First-principles data

## HF adsorbed on bare amorphous Al2O3, coverage 0.90 per nm², intact
rev-vdW-DF2//r2SCAN+rVV10 results
remark: not checked against measurements; one small patch, and a learned potential made the glass; at best metastable, as a reacted form is lower in r2SCAN+rVV10
adsorption energy (negative if bound): -0.90 eV

## 1,3-cyclohexadiene molecule adsorbed on the (211) surface of iridium, chd: 1,3-cyclohexadiene
optB88-vdW//rev-vdW-DF2 results
remark: the same calculation in rev-vdW-DF2 missed its lab check
adsorption energy (negative if bound): -3.31 eV
formation energy (against CH4(g) and H2(g)): 3.19 eV

## atomic Cl/Ru(0001), clean surface, coverage 0.99 per nm²
r2SCAN+rVV10 results
remark: this method missed its lab check
adsorption energy (negative if bound): -4.17 eV
adsorption energy (against half a free Cl2 molecule): -2.86 eV

## MoF6 on chlorinated monoclinic HfO2(-111) with 2.3 terminal and 6.9 bridging Cl per nm², coverage 0.76 per nm², intact
HSE06-D3//r2SCAN+rVV10 results
remark: not checked against measurements
adsorption energy (negative if bound): -0.41 eV

## SiF4 adsorbate on a dried a-SiO2 slab with strained, exposed Si and 1.4 free OH groups/nm², coverage 0.69 per nm², intact
ωB97M-V//r2SCAN+rVV10 results
remark: the same calculation in r2SCAN+rVV10 missed its lab check; one small patch, and a learned potential made the glass; the surface is metastable, as it has a lower form; at best metastable, as a reacted form is lower in r2SCAN+rVV10
adsorption energy (negative if bound): -0.52 eV

## CO2 adsorbate on the clean (110) surface of molybdenum, coverage 0.89 per nm², intact
vdW-DF2 results
remark: the same calculation in r2SCAN+rVV10 missed its lab check; at best metastable, as a reacted form is lower in r2SCAN+rVV10
adsorption energy (negative if bound): -0.90 eV

## SiBr3CH3 adsorbed on Si-terminated C49-TiSi2(021) (axes a < c < b)
r2SCAN+rVV10//rev-vdW-DF2 results
remark: the same calculation in rev-vdW-DF2 missed its lab check
adsorption energy (negative if bound): -0.46 eV
formation energy (against CH4(g), SiH4(g), HBr(g) and H2(g)): -2.81 eV

## SiF4 adsorption on Si(100)-2×1 with a single H on each atom of every dimer, coverage 0.85 per nm², intact
HSE06-D3//r2SCAN+rVV10 results
remark: not checked against measurements
adsorption energy (negative if bound): -0.27 eV

## SiClF3 adsorbate on a Mo/Si-terminated (110) slab of tetragonal MoSi2
rev-vdW-DF2 results
remark: this method missed its lab check
adsorption energy (negative if bound): -0.47 eV
formation energy (against HF(g), SiH4(g), HCl(g) and H2(g)): -5.11 eV

## trimethylgallium molecule adsorbed on the bare (10-10) surface of GaN, coverage 1.01 per nm², intact
RPBE-D3//r2SCAN+rVV10 results
remark: not checked against measurements; at best metastable, as a reacted form is lower in r2SCAN+rVV10
adsorption energy (negative if bound): -1.31 eV

## CH4 adsorbed on hydroxylated anatase TiO2(001) with 4.7 × 10¹⁴ terminal OH per cm², coverage 0.78 per nm², intact
ωB97M-V//r2SCAN+rVV10 results
remark: not checked against measurements; the real surface's reconstruction is left out
adsorption energy (negative if bound): -0.18 eV